formula & system & functional & remark & result \\
\hline
otherwise H-terminated Si(110) & band of the symmetric Ge-H stretch of GeH3 bonded to Si (one mode per cell) at the reacting site before the step GeH3* → GeH* + H2(g) (at two bonded surface atoms (Si-GeH3 and Si-H)), in-plane cell area of 1.3 nm² & PBEsol & not checked against measurements; rough, from few k-points & I$_{IR}$ per cell (in-plane, x + y) 0.4 km/mol \\
hydroxylated (101) face of α-cristobalite SiO$_{2}$ with 4.9 OH nm⁻² present as single silanols & band of the Si-O stretch of OH bonded to Si (mixed with the bend of OH bonded to Si; motion of the slab's own bonds; 3 modes per cell) at the reacting site before the step O-H* + SiPh(OMe)3 → O-SiPh(OMe)2* + MeOH, in-plane cell area of 1.6 nm² & rev-vdW-DF2 & not checked against measurements & IR intensity per cell with the field normal to the surface 230 km/mol \\
β-Si$_{3}$N$_{4}$(0001) functionalized with NH$_{2}$ at 6.0/nm² and NH at 6.0/nm² & band of the rock of NH2 bonded to Si (the lower in wavenumber of 2 such; 2 modes per cell) at the reacting site after the step N-H* + MoF6 → N-MoF5* + HF, in-plane cell area of 1.5 nm² & PBEsol & not checked against measurements; the product may have lower forms; less sure, as it couples to atoms that were held; rough, from few k-points & I$_{IR}$ per cell (in-plane, x + y) 280 km/mol \\
hydroxylated α-Al$_{2}$O$_{3}$(0001) with a bridging OH density of 15.3 nm⁻² & band of the bend of OH bonded to two Al (the higher in wavenumber of 2 such; 4 modes per cell) at the reacting site before the step O-H* + Hf(OMe)4 → O-Hf(OMe)3* + MeOH, in-plane cell area of 1.4 nm² & PBEsol & not checked against measurements & IR intensity per cell with the field normal to the surface 31 km/mol \\
hydroxylated monoclinic HfO$_{2}$(001) (bridging OH density 7.6 nm⁻²) & band of the antisymmetric Hf-O stretch of O bonded to three Hf (mixed with the bend of OH bonded to three Hf; skeletal bend at Hf bonded to three Cl and three O; the 2nd highest in wavenumber of 3 such; one mode per cell) at the reacting site after the step O-H* + HfCl4 → O-HfCl3* + HCl, in-plane cell area of 1.1 nm² & r²SCAN+rVV10 & not checked against measurements; the product may have lower forms; less sure, as it couples to atoms that were held & IR intensity per cell with the field normal to the surface 3.4 km/mol \\